DFT results

alpha-quartz SiO₂ (P3₂21), complex formed by F at an interstitial site and a Hf-on-Si substitution, total spin moment of 0 μB in the +1 charge state and 1 μB in the 0 charge state, with a metastable structure in the +1 charge state; r²SCAN (remark: the same atoms are lower as another defect; one charge would lose its carrier to a band; such values missed their lab check); Franck–Condon energy EFC in final charge state 0, from the ground-state geometry of initial charge state +1 3.52 eV
rutile TiO₂ (P4₂/mnm), Ti-site vacancy, total spin moment of 1 μB in the -1 charge state and 0 μB in the -2 charge state, with a metastable structure in the -2 charge state; r²SCAN (remark: one charge is never the lowest (negative U); depends on the cell's size; from an extrapolated curve; such values missed their lab check); Franck–Condon energy EFC in final charge state -1, from the ground-state geometry of initial charge state -2 1.21 eV; Huang–Rhys factor on the q = -1 potential energy surface, starting from the q = -2 structure 33
bixbyite In₂O₃, complex formed by an In-site vacancy and a F-on-O substitution, In site surrounded by 6 O atoms averaging 2.19 Å away, m_tot(q = +2) = 2 μB, m_tot(q = +1) = 1 μB; r²SCAN (remark: the same atoms are lower as another defect; one charge would lose its carrier to a band; from an extrapolated curve; such values missed their lab check); Franck–Condon energy EFC in final charge state +2, from the ground-state geometry of initial charge state +1 0.43 eV; Huang–Rhys factor on the q = +2 potential energy surface, starting from the q = +1 structure 12
zinc-blende GaP (F4̄3m), Re-on-Ga substitution, total magnetization (μB): 0 for q = 0, 1 for q = -1; r²SCAN (remark: such values missed their lab check); Franck–Condon energy EFC in final charge state 0, from the ground-state geometry of initial charge state -1 0.16 eV; Huang–Rhys factor on the q = 0 potential energy surface, starting from the q = -1 structure 8.3; energy of the effective phonon mode at charge 0, 1D configuration coordinate for the 0/-1 transition 17 meV; Franck–Condon energy EFC in final charge state -1, from the ground-state geometry of initial charge state 0 0.14 eV; Huang–Rhys factor on the q = -1 potential energy surface, starting from the q = 0 structure 7.9; energy of the effective phonon mode at charge -1, 1D configuration coordinate for the 0/-1 transition 16 meV